rhombohedral PbMgS2 (#166) | DFT-LDA | calculated minimum direct band gap 1.256 eV
trigonal HfSSe (#156), P = 8 GPa | evGW0@r2SCAN | calculated minimum direct band gap 1.856 eV
cubic YAlF6 (#225) | HSE06 hybrid DFT | calculated minimum direct band gap 9.555 eV
orthorhombic LaYO3 (#74) | evGW0@r2SCAN | calculated minimum direct band gap 5.873 eV